{"formula": "A15 PtNb₃", "sg": "Pm-3n", "case": "Ru_Pt, doped with 25% ruthenium", "xc": "SOGGA", "mean density of states in a window of roughly ±0.4 eV centred on EF [states/eV per atom]": 0.960}
{"formula": "A15 V3Ir", "sg": "Pm-3n", "xc": "vdW-DF3-opt2", "mean density of states in a window of roughly ±0.4 eV centred on EF [states/eV per atom]": 0.863}
{"formula": "CoV", "sg": "Pm-3m", "case": "Mn substituting for Co, 1 in 16", "xc": "r2SCAN", "remark": "doubtful", "mean density of states in a window of roughly ±0.4 eV centred on EF [states/eV per atom]": 0.686, "near-EF spin polarization [%]": 70.74, "total spin moment per cell [Bohr magnetons]": 29.37, "largest local spin magnetic moment μ_spin [Bohr magnetons]": 1.554}
{"formula": "Pd₅Ti₃", "sg": "P4/mmm", "case": "Cr_Ti (next to 10 Pd and 4 Ti), 1/12 substitution", "xc": "r2SCAN", "mean density of states in a window of roughly ±0.4 eV centred on EF [states/eV per atom]": 0.707, "near-EF spin polarization [%]": -4.14, "largest local spin magnetic moment μ_spin [Bohr magnetons]": 3.437}